## Ta6VCrMn8 (space group I4/mmm)
r2SCAN meta-GGA results
softest optical mode frequency at q = 0 (negative if unstable): 68.66 cm⁻¹

## C40 NbSi2, (10-10) in-plane biaxial strain of -1.5%
DFT (PBEsol) results
density of electronic states g(E) within roughly 0.2 eV on either side of the Fermi level: 0.370 states/eV per atom
strain energy E_s: 10.31 meV per atom
average in-plane stress (σ_xx + σ_yy)/2 (tensile > 0): -7.589 GPa